According to r2SCAN, Zr at the [1-210](10-12) STGB in hcp Ru (tilt axis [1-210], boundary plane (10-12)) (substituting for Ru 1.9 Å from the boundary plane, one solute atom per 0.69 nm²) (remark: this method missed its lab check) has a solute binding energy relative to a substitutional site in bulk Ru, negative if bound of -0.16 eV.